Calculated properties

r²SCAN+rVV10 run on β-Si₃N₄(0001) surface terminated with 6.0 NH₂ and 6.0 NH per nm², band of the symmetric C-H stretch of CH3 bonded to N (mixed with the C-H stretch of CH3 bonded to N; 2 modes per cell) at the reacting site after the step N-H* + Mo(NtBu)2(NMe2)2 → N-Mo(NtBu)2(NMe2)* + HNMe2, supercell cross-section 1.5 nm² (remark: the product may have lower forms) finished: mean length of the bonds involved in the stretch = 1.102 Å, k∥ (Cartesian, interatomic, along the bond) = 27.3 eV/Å², band composition (share of the assigned motion) = 78 %
TASK on r²SCAN+rVV10 geometries run on short-circuited Pt(001)/BaTiO₃(001)/Pt(001) capacitor with a tetragonal P4mm film, 17 cation planes, BaO-terminated, fcc Pt strained to the film, abrupt single-domain model, Sr in place of all the outermost cations at the top interface, polarized toward the top interface (remark: the same calculation in HSE06 missed its lab check) finished: conduction-band offset from the electrode Fermi level (P away from the interface) = 0.84 eV, conduction-band offset from the electrode Fermi level (P toward the interface) = 0.75 eV, hole Schottky barrier height with polarization pointing away from the interface = 1.78 eV, hole barrier height for polarization directed toward the interface = 1.87 eV
hybrid DFT (HSE06) run on wurtzite AlN [P63mc], Na on Al's site, net spin 2 μB at charge 0 and 1 μB at charge -1, in a metastable form at charge -1 (remark: such values missed their lab check) finished: relaxation energy in charge state 0, from the equilibrium geometry of charge state -1 = 0.61 eV, electron–phonon coupling strength (Huang–Rhys factor) in charge state 0, from the geometry of charge state -1 = 9.4, accepting-mode phonon energy ħΩ for charge state 0, along the 0/-1 configuration coordinate = 54 meV, relaxation energy in charge state -1, from the equilibrium geometry of charge state 0 = 0.67 eV, electron–phonon coupling strength (Huang–Rhys factor) in charge state -1, from the geometry of charge state 0 = 9.6, accepting-mode phonon energy ħΩ for charge state -1, along the 0/-1 configuration coordinate = 59 meV
HISS run on 4H-silicon carbide, defect pair of N on the C site and O on the C site, one C(h) and one C(k) site, total magnetic moment 1 μB in charge state 0 and 0 μB in charge state -1, metastable configuration for charge -1 (remark: one charge is never the lowest (negative U)) finished: offset ΔQ of the potential energy curve minima for charge states 0 and -1 = 2.42 amu^½ Å, peak atomic displacement for the 0/-1 charge-state pair = 0.28 Å
harmonic transition-state theory on RPBE//rev-vdW-DF2 run on the reaction SiH3CH3* → CH3* + SiH3* on Si-terminated tetragonal WSi2(112) precovered with 4.8 CH3 per nm², 1.24 nm² cell (remark: the surface itself rearranges; the layer rearranges into a higher form than its reference, and a lower one may exist; DFT didn't follow the whole path; further bonds break past the saddle; the reactant is unbound in this method, so this means little) finished: log10 k_fwd (s⁻¹) at 200 °C = -18.4, log10 k_fwd (s⁻¹) at 300 °C = -13.4, log10 k_fwd (s⁻¹) at 400 °C = -9.8
r²SCAN ΔSCF on r²SCAN+rVV10 geometries run on a-SiO₂ (4.1 OH/nm²), O atom (bonded to C and Hf; one of 4 alike) of intact adsorbed Hf(OEt)4, coverage = 0.34/nm2 (remark: its lab check passed, but had no case like this; one small patch, and a learned potential made the glass; the surface is metastable, as it has a lower form; at best metastable, as a reacted form is lower) finished: EB(O 1s) (adsorbate-free surface E_vac = 0, calibrated to one experimental line) = 536.74 eV, ΔBE(O 1s) vs. the substrate peak = -1.46 eV, O 1s core-level shift excluding final-state screening, relative to the same line of the substrate = -1.00 eV, final-state contribution to the O 1s core-level shift relative to the substrate peak = -0.46 eV
r²SCAN-D4/SMD//B3LYP-D4 run on aqueous Ti-O scission with HF as the etching species (Ti(OH)₃-OTi(OH)₃ cluster for TiO₂), no additional explicit waters, 1 M etchant, path with the incoming group binding the metal first (remark: this method missed its lab check; includes the metal's uptake of water; the metal may hold too few waters; forms with a further bridge, which can be much lower, were left out) finished: Gibbs free energy of the product complex relative to the separated reactants at 25 °C = -20.3 kJ/mol
PBEsol on HSE06 geometries run on a-Al₂O₃/a-InGaZnO₄ stack, N on O's site with added H (charge 0; 0.7 Å into the amorphous InGaZnO4 from the interface; nearest its centre are N at 0.5 Å, H at 0.5 Å and Zn at 2.1 Å) in a stack (remark: atoms' shifts narrowly missed their lab check; one small model of the interface; includes a wider rearrangement of the stack) finished: defect-induced initial-state ΔEB(O 1s) for one atom at a distance of 3.4 Å from the defect center = 0.11 eV, defect-induced initial-state ΔEB(O 1s) for one atom at a distance of 3.5 Å from the defect center = 0.00 eV, defect-induced initial-state ΔEB(Al 2p) for one atom at a distance of 3.6 Å from the defect center = 0.23 eV, defect-induced initial-state ΔEB(O 1s) for one atom at a distance of 3.6 Å from the defect center = 1.00 eV
r²SCAN+rVV10 run on Ge(100)-(2×1) with two H atoms per dimer, one at each end, Mg atom (in C5H5Mg; bonded to 5 C, and to Ge of the surface) of the adsorbed product of the step Ge-H* + MgCp2 → Ge-Mg(C5H5)* + CpH, coverage = 0.78/nm2 (remark: the product may have lower forms) finished: Mg–C bond length = 2.30 Å, magnesium–germanium bond distance to the surface = 2.56 Å, perpendicular height above the outermost heavy atom of the adsorbate-free substrate = 2.5 Å
rev-vdW-DF2//r²SCAN+rVV10 run on Rh(100) slab, initially bare, with F surface coverage of 10.5 atoms per square nanometre, reaction 1/2 F2(g) → F(surface), 1.15 nm^2 surface supercell (remark: r2SCAN+rVV10 missed its lab check) finished: mean differential reaction energy over the range from zero to this coverage = -2.64 eV, coverage-averaged reaction energy, 7.0 nm⁻² → this coverage = -2.32 eV
RPBE ΔSCF on r²SCAN+rVV10 geometries run on uncovered (111) face of copper, N atom (in a molecule with no bond to the surface; bonded to 3 C) of intact adsorbed NEt3, coverage = 1.14/nm2 (remark: not checked against measurements; a charge-transfer final state, so the main line may lie higher) finished: core-level N 1s binding-energy shift (relative to N bonded to 3 C in gaseous NEt3, after adding the adsorbate-free surface's work function) = -0.59 eV
PBEsol ΔSCF on r²SCAN+rVV10 geometries run on hydroxylated m-HfO₂(1̄11) surface with terminal OH, bridging OH and H₂O coverages of 2.3, 2.3 and 2.3 nm⁻², surface Hf atom (bonded to 6 O, and to O of the adsorbate; 1.9 Å below the adsorbate-free surface's top heavy atom) beside intact adsorbed HCOOH, coverage = 0.76/nm2 (remark: its lab check passed, but had no case like this; at best metastable, as a reacted form is lower; less sure for a transition metal in a compound) finished: ΔBE(Hf 4f7/2) vs. the substrate peak = 0.31 eV
r²SCAN+rVV10 run on uncovered (0001) face of ruthenium, band of the rock of CH3 bonded to O (2 modes per cell) at the reacting site before the step OMe* → O* + CH3* (earlier: OMe is adsorbed alone), supercell cross-section 1.0 nm² (remark: such values missed their lab check in r2SCAN+rVV10) finished: harmonic vibrational frequency (intensity-weighted average) = 1155 cm-1, harmonic freq. (deuterated, H → D) = 900 cm-1
hybrid DFT (HSE06) run on orthorhombic Sb2Se3 [Pnma], Si on Se's site, on the 4c site with 3 Sb neighbours at a mean 2.87 Å (remark: a further charge may be stable) finished: maximum stable charge state, q_max = 4 e, q_min (lowest stable charge state) = -2 e
PBEsol ΔSCF on r²SCAN+rVV10 geometries run on bixbyite (Ia-3) In₂O₃ with a hydroxylated (111) face carrying bridging OH at an areal density of 3.4 nm⁻², O atom (in C2H6InO3; bonded to 2 O) of the adsorbed product of the step O-InMe2* + O3 → O-InMe(CH2-OOOH)* (earlier: InMe3 binds at O-H and loses Me as CH4), coverage = 0.56/nm2 (remark: its lab check passed, but had no case like this; the product may have lower forms; less sure, as electrons probably drifted into a level that the hole pulls down) finished: EB(O 1s) (adsorbate-free surface E_vac = 0, calibrated to one experimental line) = 539.06 eV, ΔBE(O 1s) vs. the substrate peak = 5.01 eV
r²SCAN+rVV10 on rev-vdW-DF2 geometries run on clean RuO₂(110), ordered monolayer of the amine C8H19N (R-NH2 → RNH2*, R = octyl), 3.4 molecules per square nanometre, with 2 in the computational cell (remark: not checked against measurements; r2SCAN+rVV10's magnetism here may be an artefact; without spin, though the layer may be magnetic) finished: average reaction energy per adsorbate (uncoated surface and gas as reference, negative = favourable) = -2.61 eV
DFT (PBEsol) run on polar o-HfO₂ with 6.25% of the cations replaced by Gd and 1.56% of the O sites left vacant as compensation, (001)-oriented film at -2% epitaxial strain, biaxial, one Hf₃₀Gd₂O₆₃ special quasirandom structure, uniform switching through the t-phase (remark: not checked against measurements) finished: activation barrier for ferroelectric switching = 58.1 meV per formula unit, energy of the switched state referenced to the as-built state, dopants staying on the same sites = 24.1 meV per formula unit, Ps = ΔP/2 along the c axis = 54.6 μC/cm²
ωB97X-D3(BJ) run on gas-phase reaction Mo(OH)₂Cl₃ + H₂O → Mo(OH)₃Cl₂ + HCl finished: Mo–Cl bond distance (reacting bond, first reactant) = 2.38 Å, first-reactant Mayer bond order for the Mo–Cl bond that undergoes reaction = 0.91, Hirshfeld stockholder charge of the first reactant's molybdenum atom = 0.81 e, H–O interatomic distance for the bond undergoing reaction in the second reactant = 0.96 Å, Mayer bond order of the second reactant's reacting hydrogen–oxygen bond = 1.00
HSE06 ΔSCF on r²SCAN geometries run on amorphous 3:1:1 indium-gallium-zinc oxide, metal atom (of those within 4 Å) whose 1s level changes most at an O vacancy (charge +2) (remark: not checked against measurements; a learned potential made the glass; without the cell's charged background, about 0.2 eV higher per unit of positive charge; some sites aren't minima in HSE06; some sites include a lasting rearrangement of the glass) finished: mean In 3d core-level binding-energy shift over 23 In sites (relative to the In mean in the defect-free film) = 0.54 eV, ΔEB(In 3d) relative to the In average in the defect-free film (minimum of 23 In sites) = 0.10 eV, ΔBE(In 3d) relative to the In mean in the defect-free film (max of 23 In sites) = 1.04 eV, In 3d XPS binding-energy shift from the element's average in the defect-free film (mean over the 8 sites 4-fold coordinated by O) = 0.79 eV, In 3d XPS binding-energy shift from the element's average in the defect-free film (mean over the 14 sites 5-fold coordinated by O) = 0.38 eV
RPBE//rev-vdW-DF2 run on the reaction CH3OH* → CH3* + OH* on Mo(321) precovered with 3.6 N(CH3)2 per nm², 1.11 nm² cell (remark: not checked against measurements) finished: reaction energy with each species adsorbed separately = -1.90 eV
harmonic transition-state theory on RPBE//rev-vdW-DF2 run on dissociation of adsorbed SiH₃SiH₂ into adsorbed SiH₃ and SiH₂ on the Ru/Si-terminated (110) surface of CsCl-structured RuSi bearing 8.2 Si atoms per nm², cell cross-section 0.97 nm^2 (remark: a pose with a barely broken bond is lower; an adsorbed state may be short-lived) finished: log10(k_rev/s⁻¹) at 300 °C, per site at unit coverages = -1.2
DFT (r2SCAN) run on hydrogen at the [11̄0] tilt Σ3 (111) symmetric coincidence-site-lattice grain boundary in BCC Ta, interstitial site of lowest energy, 1 impurity atom per 0.76 nm² (remark: this method missed its lab check) finished: segregation energy relative to an interstitial site in bulk Ta (negative = favorable segregation) = -0.06 eV
PBEsol ΔSCF on r²SCAN+rVV10 geometries run on bare RuAl(110), C atom (bonded to H, 2 C and Mg; one of 2 alike) of intact adsorbed MgCp2, coverage 1.00 per nm² (remark: not checked against measurements; partly dissociated, with a bond stretched by over 18%; at best metastable, as a reacted form is lower) finished: core-level C 1s binding-energy shift (relative to C bonded to H, 2 C and Mg in gaseous MgCp2, after adding the adsorbate-free surface's work function) = -1.04 eV
r²SCAN ΔSCF on r²SCAN+rVV10 geometries run on hydroxylated m-ZrO₂(1̄11) at a bridging OH coverage of 4.5 nm⁻², surface Zr atom (bonded to 6 O, and to O of the adsorbate; 1.3 Å below the adsorbate-free surface's top heavy atom) beside intact adsorbed H2O, coverage = 0.75/nm2 (remark: its lab check passed, but had no case like this; a bond of the surface opens; less sure for a transition metal in a compound) finished: ΔBE(Zr 3d5/2) vs. the substrate peak = 0.33 eV, Zr 3d5/2 core-level shift excluding final-state screening, relative to the same line of the substrate = 0.21 eV, final-state contribution to the Zr 3d5/2 core-level shift relative to the substrate peak = 0.12 eV
optB86b-vdW run on bilayer of α-In2Se3-type Al2Te3 (fourfold side up) on α-In2Se3-type Al2Te3 (fourfold side down) sliding from AbBcA BcAaB to AbBcA CaBbC stacking, stacking written from the bottom layer up, anion sites capitalized (remark: not checked against measurements) finished: lattice constant (fixed at the monolayer value) = 4.090 Å
r²SCAN+rVV10 run on a shorted capacitor of polar (Pca21) Hf0.5Zr0.5O2 (001) between Ta-ended TaN(111) electrodes, 8 cation planes thick, ordered alloy, rock-salt TaN strained to fit the film, abrupt single-domain model, polarization counted from cubic fluorite, with 1 O removed for each outermost cation at its top interface, polarized toward the top interface, at the interface that the polarization points away from (remark: not checked against measurements; an electrode reconstructed) finished: d_int (last cation plane of the film to first plane of the electrode) = 2.79 Å, corrugation of the electrode plane nearest the film = 0.12 Å, Bader charge per unit area of the electrode half nearer the interface = 4.93 e/nm², ⟨q_Bader⟩ of the film's outermost O atoms = -1.35 e, greatest out-of-plane protrusion of the film's O atoms past its interfacial cation layer = 1.58 Å
binary-encounter-Bethe (BEB) theory on G0W0 levels//ωB97X-D3(BJ) run on gaseous TiCpMe, name: (cyclopentadienyl)(methyl)titanium (remark: not checked against measurements) finished: Maxwellian-averaged ionization rate coefficient at an electron temperature of 2 eV = 1.3e-15 m³/s, Maxwellian-averaged ionization rate coefficient at an electron temperature of 3 eV = 7.3e-15 m³/s, Maxwellian-averaged ionization rate coefficient at an electron temperature of 5 eV = 3.6e-14 m³/s, Maxwellian-averaged ionization rate coefficient at an electron temperature of 10 eV = 1.6e-13 m³/s
optB88-vdW//rev-vdW-DF2 run on the reaction AlH3(N(CH3)3)* → AlH2(N(CH3)3)* + H* on Al/Ir-terminated IrAl(110) precovered with 2.9 CH2CHCH2 per nm², 1.02 nm² cell (remark: the same calculation in rev-vdW-DF2 missed its lab check on clean surfaces' barriers; a bond is so stretched that an adsorbate may be little more than its pieces; only an estimate, as no saddle converged) finished: barrier height from the adsorbed reactant to the transition state = 0.48 eV
DD-PBE0 on HSE06 geometries run on α-aluminum oxide, defect pair of La on the Al site and La on the Al site, charge +1, spin 1/2, about C1 symmetry, nucleus: O with 3 Al at 1.87 to 1.97 Å and 1 La at 2.64 Å, with the most spin finished: isotropic ¹⁷O hyperfine constant A_iso = -64.1 MHz, anisotropic ¹⁷O hyperfine coupling constant b (A∥ = a + 2b) = -84.9 MHz, nuclear quadrupole coupling constant of ¹⁷O = -8.09 MHz, net unpaired spin inside the atomic Voronoi polyhedron = 0.517 electrons
ωB97X-D3(BJ) run on the gas-phase protolysis W(NH2)Br4 + NH3 → W(NH2)2Br3 + HBr finished: interatomic distance R(W-N) of the newly created bond in the first product = 1.93 Å, Mayer bond index for the W-N bond formed in the first product = 1.29, first product's Hirshfeld charge on tungsten = 0.51 e, length of the newly formed H–Br bond in the second product = 1.42 Å, MBO of the newly formed H–Br bond in product 2 = 0.99
DFT (r2SCAN) run on amorphous 2:1:1 indium-gallium-zinc oxide, O atom (bonded to 1 In, 1 Ga and 1 Zn; to 2 In, 1 Ga and 1 Zn without the defect; 3.07 Å from the defect) at interstitial H (charge +1; as a hydroxyl; nearest metals Zn at 2.5 Å, In at 2.6 Å, Zn at 2.7 Å, Ga at 2.9 Å and Zn at 2.9 Å) (remark: such values missed their lab check; a learned potential made the glass; includes a lasting rearrangement of the glass) finished: ¹⁷O quadrupole coupling constant (C_Q) = 4.20 MHz, asymmetry parameter η of the electric field gradient tensor = 0.47
ωB97M-V//ωB97X-D3(BJ) run on the gas-phase protolysis YCl3 + HCOOH → Y(HCOO)Cl2 + HCl (remark: this method missed its lab check on activation energies; the saddle lies below the separated products) finished: H(TS) − H(separated reactants) at 298 K on the singlet (S = 0) surface = -77.1 kJ/mol